compound & symmetry & method & remark & energy of mixing ΔE_mix (reference states: YInSe2 and YInS2, both in space group R3m) [meV per atom] \\
\hline
In3Y3SeS5 & Cm & HSE06 hybrid DFT & doubtful: it includes the strain energy of another functional's geometry & -0.188 \\